Calculated properties

Formula; Space group; System; Method; Remark; Electron work function [eV]
ZrNbGa; P4/nmm; (100) surface, 5.7 Å film; r2SCAN meta-GGA; -; 3.6
Zr2Rh2Ag; P4/mbm; (100) surface, 7.5 Å film; WC; -; 3.7
MoCrC; P3m1; (11-20) surface, 4.4 Å film; GGA-PBEsol; -; 4.2
(101)-oriented Ti2MoGa2 surface; P4/mbm; 12.1 Å film; GGA-PBEsol; -; 4.0
(110)-oriented Nb5Mo surface; P4/mmm; 9.2 Å film; DFT-LDA; -; 4.7
Mg2LaSnGe; -; (100) film, about 9 Å thick, with Al for the outermost Mg; HISS; -; 3.3
(100)-oriented UOSe surface; P4/nmm; 3.8 Å film; GGA-PBEsol; doubtful; 4.4
(101)-oriented Mg2Sc2Ir4B surface; I4/mmm; 18.7 Å film; HSE06 hybrid DFT; -; 4.1
SrNiCu2Ga4; R-3m; (10-10) surface, 4.7 Å film; AM05; -; 3.4
(101)-oriented PtIn2 surface; I4/mcm; 4.2 Å film; r2SCAN meta-GGA; -; 4.4
Sc5GeS5; -; (100) surface slab, about 11 Å thick (on the ordered crystal's own axes), with In for the outermost Sc; r2SCAN meta-GGA; doubtful; 5.4
(100)-oriented Zr2Ge surface; I4/mmm; 3.9 Å film; HSE06 hybrid DFT; -; 3.6
TaRu3; -; (0001) surface slab, about 9 Å thick, with Rh for the outermost Ru; v2-sregTM; -; 4.5
(110)-oriented VNi2Al surface; P4/mmm; 5.6 Å film; HSE06 hybrid DFT; doubtful: the cells may be in different spin or electronic states, so their differences needn't come from the stated change; 4.6
(110)-oriented Ir3Ga2Al surface; P4/mmm; 8.5 Å film; MS1; -; 5.1
Nb5Pd4As4; -; (110) surface slab, about 7 Å thick; HSE06 hybrid DFT; -; 4.2